Calculated properties

[r²SCAN] extra yttrium atom in phosphosilicate glass with a 1:8 P-to-Si ratio, charge state 0, averaged over the lowest-energy site in each cell (remark: this method missed its lab check; the glass is a bond-switching model): minimum interatomic distance to Y = 2.08 Å